First-principles data

LuInScAlO6 [R3]
functional: LDA
remark: doubtful: it includes the strain energy of another functional's geometry
energy of mixing from Lu2ScAlO6 and In2ScAlO6 in the R3 structure: 0.299 meV/atom